## WNbGeSi3 (Cm)
r2SCAN results
E_f: -0.29 eV/atom

## TaW5Nb2 (I4/mmm)
SCAN+rVV10 results
E_f: -0.08 eV/atom

## RbLiTa2O6 (Pmm2)
PBEsol results
E_f: -2.70 eV/atom

## CaAl2Si2O8 (P-3)
AM05 results
E_f: -2.89 eV/atom
expt.: CaAl2Si2O8 (P-1): formation enthalpy = -4232.7 kJ/mol (298 K)

## NbAg2Au2 (Cm)
HSE06 results
E_f: 0.14 eV/atom

## Mg2Cd2ZnTe5 (R3m)
LDA results
remark: doubtful: it includes the strain energy of another functional's geometry
E_f: -0.53 eV/atom

## VTa2 (P-3m1)
HSE06 results
remark: doubtful: it includes the strain energy of another functional's geometry
E_f: 0.06 eV/atom

## BAl2P2Sb (P3m1)
PET-MAD-S 1.6 (machine-learned potential) results
E_f: -0.36 eV/atom

## AuCd2GaTe4 (I-42m)
r2SCAN results
E_f: -0.40 eV/atom

## Ba2AgPO6 (I4/m)
N12 results
E_f: -1.80 eV/atom

## ordered Mg0.75Zn0.25Se0.5Te0.5 (R3m)
r2SCAN+SOC results
E_f: -1.11 eV/atom

## ordered Nb2.5Ta0.5Ir (P-4m2)
PBEsol results
E_f: -0.44 eV/atom

## ordered Ga0.25Al0.75N (C2/m)
RPA@r2SCAN results
E_f: -1.12 eV/atom

## HHgOF (Pnma)
SevenNet-l3i5 (machine-learned potential) results
E_f: -1.00 eV/atom

## Sn7Sb (I-42m)
r2SCAN results
E_f: 0.12 eV/atom

## SrMgAg5 (I-4m2)
PBEsol results
E_f: -0.21 eV/atom

## Ba2Cd2Au4LiZn (C222)
r2SCAN results
E_f: -0.57 eV/atom

## Zn3SnSeTe3 (P4/mmm)
r2SCAN results
E_f: -0.25 eV/atom

## ordered ZnS0.75Te0.25 (Cm)
LDA results
remark: doubtful: it includes the strain energy of another functional's geometry
E_f: -0.70 eV/atom

## TiNb3Si8 (Cm)
PBEsol results
E_f: -0.54 eV/atom

## Rb2H2S (C2/c)
LDA results
E_f: -0.76 eV/atom

## Ga5AlPBi5 (P3m1)
HSE06 results
remark: doubtful: it includes the strain energy of another functional's geometry
E_f: -0.03 eV/atom

## InAl2NAs2 (Cm)
r2SCAN+SOC results
E_f: -0.53 eV/atom

## Mg2BiS (R-3m)
HSE06 results
E_f: -0.83 eV/atom